Simulation summary

With PET-OMat-S (machine-learned potential), we obtain for LaN2 (space group Fm-3m, No. 225) a volume of 17 Å³ per atom.
With optB88-vdW, we obtain for B7P4Sb3 (space group R3m, No. 160) an electron effective mass of 0.37 electron masses.
With PBEsol, we obtain for Ni8Cd (space group I4/mmm, No. 139) an elastic constant C13 of 165.7 GPa, an elastic constant C33 of 270.7 GPa, an elastic constant C44 of 119.8 GPa, a largest spin moment on one atom of 0.549 μB, a Poisson's ratio (Hill average) of 0.316 and a longitudinal speed of sound in a polycrystal of 5.713 km/s.
With PBEsol, we obtain for Co2Ag2Ir3 (space group Cm, No. 8) ((001) plane strained biaxially by +0.8%) a density of states within about 0.2 eV of the Fermi level of 1.150 states/eV per atom, a spin polarisation near the Fermi level of -14.82 %, a largest spin moment on one atom of 1.703 μB, an energy relative to the unstrained cell of 1.442 meV/atom and a mean in-plane stress, positive in tension of 1.973 GPa.
With r2SCAN, we obtain for LaAuCuGa2 (space group P4/nmm, No. 129) ((001)-plane biaxial strain: +1%, cell clamped out of plane) a density of states within about 0.2 eV of the Fermi level of 0.540 states/eV per atom and a mean in-plane stress, positive in tension of 1.967 GPa.
With evGW@r2SCAN, we obtain for Ti5Pt3Ni2Ge5 (space group C2) (at 5 GPa) a calculated smallest direct gap of 1.227 eV.
Calculations on LaFBr2 (space group P63/mmc, No. 194) with r2SCAN+D3(BJ) yield a volume of 27 Å³ per atom.
With r2SCAN, we obtain for Cd2HgSe2Te (space group Cm, No. 8) a calculated band gap of 0.3 eV.
Calculations on Ca2AlCrF10 (space group P-1, No. 2) with PBEsol yield a largest spin moment on one atom of 2.785 μB.
Calculations on RhPt8 (space group I4/mmm) (+1.5% uniaxial strain along [001], other dimensions held) with HSE06 yield a density of states within about 0.2 eV of the Fermi level of 1.455 states/eV per atom, an energy relative to the unstrained cell of 3.240 meV/atom and a uniaxial stress, positive in tension of 4.505 GPa.
With LDA, we obtain for VPt2S3Se3 (space group Cm, No. 8) (constrained to the SnPt2S3Se3 lattice) a magnetic moment of 0.1 μB per atom.
With SCAN0, we obtain for BeZn2Se2Te (space group P3m1, No. 156) a volume of 22 Å³ per atom.
With rigid-ion Morse (force field), we obtain for ZnSnO3 (space group R32, No. 155) a shear modulus (Hill average) of 75.61 GPa, a Young's modulus (Hill average) of 196.0 GPa, an elastic constant C11 of 268.7 GPa, an elastic constant C12 of 112.7 GPa, an elastic constant C13 of 97.62 GPa and an elastic constant C33 of 285.7 GPa.
With PET-OMat-S (machine-learned potential), we obtain for Sr3Si2SnGe (space group Imm2, No. 44) a formation energy of -0.5 eV per atom.
Calculations on CrRh3 (space group Pm-3m, No. 221) (+2.4% strain applied along the [111] axis) with MN15-L (remark: doubtful) yield a density of states within about 0.2 eV of the Fermi level of 1.075 states/eV per atom, a mean Fermi velocity of 4.511 10⁵ m/s, a spin polarisation near the Fermi level of 23.86 % and a largest spin moment on one atom of 3.537 μB.
With r2SCAN, we obtain for Mn2Pt5Co (space group P3m1, No. 156) a density of states within about 0.2 eV of the Fermi level of 0.616 states/eV per atom, a spin polarisation near the Fermi level of 13.63 % and a largest spin moment on one atom of 3.998 μB.